Computed values

Formula  Symmetry  Functional  Remark  E_form [eV per atom]
AlCa2O6Sb  C2/m, no. 12  PBEsol  -  -2.61
Na2Cu2SeTe  P-6m2  AM05  doubtful: it includes the strain energy of another functional's geometry  -0.46
AlCTaZr  P6_3mc, no. 186  WC  -  -0.67
PtTiZr  I4mm, no. 107  PET-OMat-S (machine-learned potential)  -  -0.68
H2PtRb  Cmcm, no. 63  OFR2  -  -0.30
AlAs4Ga5Sb2  Pmm2, no. 25  PBEsol  -  -0.24
As2IrLiO6  R3, no. 146  MACE-MPA-0 (machine-learned potential)  doubtful: it relaxed to a cell whose proportions differ from the given one's by over 8%  -1.27
Ag3PdSc4  P4/mmm, no. 123  AM05  doubtful: it includes the strain energy of another functional's geometry  -0.44
AlAs4In5P2  R3, no. 146  PBEsol+D3(BJ)  -  -0.18
PdSeTe  P3m1, no. 156  HSE06  doubtful: it includes the strain energy of another functional's geometry  -0.35
C3HfTi2  P-3m1, no. 164  PET-MAD-S 1.6 (machine-learned potential)  -  -0.78
AuGeZn  F-43m, no. 216  vdW-DF3-opt1  -  -0.06
CuFeP  P4/nmm, no. 129  HSE06  -  0.07
Ba3NbO9SrTa  P3m1, no. 156  WC  doubtful: it includes the strain energy of another functional's geometry  -3.02
monoclinic wolframite scandium niobate  -  r2SCAN+D3(BJ)  -  -3.39
C2GeW4Zn  P-6m2, no. 187  LDA  -  0.07